Calculated properties

Q: What does PBEsol+DMFT give for Na2CoSnO4 (P2/m)?
A: The largest paramagnetic-state d-shell local moment at long times is 2.882 Bohr magnetons and the highest instantaneous on-site magnetic moment of the d electrons is 2.904 Bohr magnetons.

Q: What does PBEsol+DMFT give for Fe3PtMn2 (Cmmm)?
A: The largest paramagnetic-state d-shell local moment at long times is 1.329 Bohr magnetons, the highest instantaneous on-site magnetic moment of the d electrons is 2.469 Bohr magnetons and the quasiparticle mass enhancement is 2.547.

Task: estimate the PBEsol+DMFT result for Co5Ga (Cmmm).
Answer: largest paramagnetic-state d-shell local moment at long times 0.636 Bohr magnetons, highest instantaneous on-site magnetic moment of the d electrons 1.558 Bohr magnetons and quasiparticle mass enhancement 2.059

Task: estimate the PBEsol+DMFT result for Pd2Au2Sn (I4/mmm) (fixed Pd2Au2Al cell).
Answer: largest paramagnetic-state d-shell local moment at long times 0.017 Bohr magnetons, highest instantaneous on-site magnetic moment of the d electrons 0.654 Bohr magnetons and quasiparticle mass enhancement 1.012

Task: estimate the PBEsol+DMFT result for Li3MoO3F3 (R3) (4.5 GPa).
Answer: largest paramagnetic-state d-shell local moment at long times 0.007 Bohr magnetons and highest instantaneous on-site magnetic moment of the d electrons 1.538 Bohr magnetons

Task: estimate the PBEsol+DMFT result for Ni5Al3 (Cmmm) (-1% (100) biaxial strain).
Answer: largest paramagnetic-state d-shell local moment at long times 0.066 Bohr magnetons, highest instantaneous on-site magnetic moment of the d electrons 0.983 Bohr magnetons and quasiparticle mass enhancement 1.282

Task: estimate the PBEsol+DMFT result for Sc2TiPd3 (P2/m).
Answer: largest paramagnetic-state d-shell local moment at long times 0.298 Bohr magnetons, highest instantaneous on-site magnetic moment of the d electrons 1.645 Bohr magnetons and quasiparticle mass enhancement 1.131

Task: estimate the PBEsol+DMFT result for Cu3AgBr4Cl4 (C2/m).
Answer: largest paramagnetic-state d-shell local moment at long times 0.044 Bohr magnetons, highest instantaneous on-site magnetic moment of the d electrons 0.427 Bohr magnetons and quasiparticle mass enhancement 1.008

Task: estimate the PBEsol+DMFT result for Mo2S3Se (Pm).
Answer: largest paramagnetic-state d-shell local moment at long times 0.080 Bohr magnetons, highest instantaneous on-site magnetic moment of the d electrons 1.722 Bohr magnetons and quasiparticle mass enhancement 1.061

Q: What does PBEsol+DMFT give for ZrNbMn2 (P4/mmm)?
A: The largest paramagnetic-state d-shell local moment at long times is 0.372 Bohr magnetons, the highest instantaneous on-site magnetic moment of the d electrons is 1.932 Bohr magnetons and the quasiparticle mass enhancement is 1.428.

Q: What does PBEsol+DMFT give for Sc2NiZnSi2 (Pmm2)?
A: The largest paramagnetic-state d-shell local moment at long times is 0.040 Bohr magnetons, the highest instantaneous on-site magnetic moment of the d electrons is 0.986 Bohr magnetons and the quasiparticle mass enhancement is 1.056.

Task: estimate the PBEsol+DMFT result for AlGaV2O8 (C2/m).
Answer: largest paramagnetic-state d-shell local moment at long times 0.000 Bohr magnetons and highest instantaneous on-site magnetic moment of the d electrons 1.474 Bohr magnetons

Task: estimate the PBEsol+DMFT result for IrCo2GeSi2 (P4mm).
Answer: largest paramagnetic-state d-shell local moment at long times 0.210 Bohr magnetons, highest instantaneous on-site magnetic moment of the d electrons 1.345 Bohr magnetons and quasiparticle mass enhancement 1.276

Q: What does PBEsol+DMFT give for TiRh2Al (Fm-3m)?
A: The largest paramagnetic-state d-shell local moment at long times is 0.101 Bohr magnetons, the highest instantaneous on-site magnetic moment of the d electrons is 1.521 Bohr magnetons and the quasiparticle mass enhancement is 1.152.

Task: estimate the PBEsol+DMFT result for MnCo2Ni2 (C2/m).
Answer: largest paramagnetic-state d-shell local moment at long times 2.627 Bohr magnetons and highest instantaneous on-site magnetic moment of the d electrons 3.076 Bohr magnetons

Q: What does PBEsol+DMFT give for LiLa2RuO6 (P21/c) (remark: not the ground state)?
A: The largest paramagnetic-state d-shell local moment at long times is 2.312 Bohr magnetons and the highest instantaneous on-site magnetic moment of the d electrons is 2.634 Bohr magnetons.

Q: What does PBEsol+DMFT give for MoGeSi (Imm2) (fixed TiGeSi cell)?
A: The largest paramagnetic-state d-shell local moment at long times is 0.118 Bohr magnetons, the highest instantaneous on-site magnetic moment of the d electrons is 1.723 Bohr magnetons and the quasiparticle mass enhancement is 1.093.

Q: What does PBEsol+DMFT give for La2Ni2Al (Immm)?
A: The largest paramagnetic-state d-shell local moment at long times is 0.054 Bohr magnetons, the highest instantaneous on-site magnetic moment of the d electrons is 1.008 Bohr magnetons and the quasiparticle mass enhancement is 1.149.

Task: estimate the PBEsol+DMFT result for TiAu4 (I4/m).
Answer: largest paramagnetic-state d-shell local moment at long times 0.345 Bohr magnetons, highest instantaneous on-site magnetic moment of the d electrons 1.687 Bohr magnetons and quasiparticle mass enhancement 1.293

Q: What does PBEsol+DMFT give for V4CN3 (Pmm2)?
A: The largest paramagnetic-state d-shell local moment at long times is 0.178 Bohr magnetons, the highest instantaneous on-site magnetic moment of the d electrons is 1.698 Bohr magnetons and the quasiparticle mass enhancement is 1.267.

Task: estimate the PBEsol+DMFT result for ZrNbAs2 (P63mc).
Answer: largest paramagnetic-state d-shell local moment at long times 0.178 Bohr magnetons, highest instantaneous on-site magnetic moment of the d electrons 1.773 Bohr magnetons and quasiparticle mass enhancement 1.108

Task: estimate the PBEsol+DMFT result for Ti2HfN3 (Immm).
Answer: largest paramagnetic-state d-shell local moment at long times 0.126 Bohr magnetons, highest instantaneous on-site magnetic moment of the d electrons 1.446 Bohr magnetons and quasiparticle mass enhancement 1.201

Task: estimate the PBEsol+DMFT result for VWCN (Pm).
Answer: largest paramagnetic-state d-shell local moment at long times 0.042 Bohr magnetons, highest instantaneous on-site magnetic moment of the d electrons 1.712 Bohr magnetons and quasiparticle mass enhancement 1.144

Q: What does PBEsol+DMFT give for YMn2Ge2 (I4/mmm)?
A: The largest paramagnetic-state d-shell local moment at long times is 3.130 Bohr magnetons and the highest instantaneous on-site magnetic moment of the d electrons is 3.389 Bohr magnetons.

Q: What does PBEsol+DMFT give for TiW3CN3 (P-6m2)?
A: The largest paramagnetic-state d-shell local moment at long times is 0.000 Bohr magnetons, the highest instantaneous on-site magnetic moment of the d electrons is 1.429 Bohr magnetons and the quasiparticle mass enhancement is 1.017.

Task: estimate the PBEsol+DMFT result for TiIrCoIn (F-43m).
Answer: largest paramagnetic-state d-shell local moment at long times 0.845 Bohr magnetons, highest instantaneous on-site magnetic moment of the d electrons 1.566 Bohr magnetons and quasiparticle mass enhancement 2.553

Q: What does PBEsol+DMFT give for CoZn3 (I4/mmm)?
A: The largest paramagnetic-state d-shell local moment at long times is 0.406 Bohr magnetons, the highest instantaneous on-site magnetic moment of the d electrons is 1.336 Bohr magnetons and the quasiparticle mass enhancement is 1.652.

Q: What does PBEsol+DMFT give for ZrScFePd (I4/mmm)?
A: The largest paramagnetic-state d-shell local moment at long times is 0.507 Bohr magnetons, the highest instantaneous on-site magnetic moment of the d electrons is 1.782 Bohr magnetons and the quasiparticle mass enhancement is 1.401.

Task: estimate the PBEsol+DMFT result for Ti2PtPd (Cmmm).
Answer: largest paramagnetic-state d-shell local moment at long times 0.294 Bohr magnetons, highest instantaneous on-site magnetic moment of the d electrons 1.651 Bohr magnetons and quasiparticle mass enhancement 1.282

Q: What does PBEsol+DMFT give for Co5Si (Cmmm)?
A: The largest paramagnetic-state d-shell local moment at long times is 0.496 Bohr magnetons, the highest instantaneous on-site magnetic moment of the d electrons is 1.516 Bohr magnetons and the quasiparticle mass enhancement is 1.781.

Q: What does PBEsol+DMFT give for TiNb2CN2 (P-3m1)?
A: The largest paramagnetic-state d-shell local moment at long times is 0.099 Bohr magnetons, the highest instantaneous on-site magnetic moment of the d electrons is 1.640 Bohr magnetons and the quasiparticle mass enhancement is 1.128.

Q: What does PBEsol+DMFT give for TaMoZnPt (Pmmm)?
A: The largest paramagnetic-state d-shell local moment at long times is 0.184 Bohr magnetons, the highest instantaneous on-site magnetic moment of the d electrons is 1.741 Bohr magnetons and the quasiparticle mass enhancement is 1.106.